Crystal	Theory	Work per unit area to rigidly separate the interface [J/m2]	Sheet-to-surface distance [Å]	Contact work function [eV]	ΔE<sub>vac</sub> on adding the sheet [eV]
monolayer PtTe2 on Pb(111)	r2SCAN+rVV10	0.513	3.20	3.90	0.589
monolayer SnS2 on TiN(100)	r2SCAN+rVV10	1.13	2.70	2.90	2.16
1L-PtTe<sub>2</sub> on a Mo(110) electrode	r2SCAN+rVV10	1.99	2.49	4.77	-0.0907
1L-HfS<sub>2</sub> on a RuO<sub>2</sub>(110) electrode	r2SCAN+rVV10	0.329	2.43	5.50	0.0236
1L-MoSe<sub>2</sub> on a VN(100) electrode	r2SCAN+rVV10	0.650	2.91	3.79	0.392
1L-SnSe on a Mg(0001) electrode	r2SCAN+rVV10	0.651	2.83	3.89	0.107
1L-SnSe on a Cd(0001) electrode	r2SCAN+rVV10	0.552	3.15	3.92	0.0246
1L-WS<sub>2</sub> on a NbSe<sub>2</sub> electrode	r2SCAN+rVV10	0.305	3.37	5.79	-0.223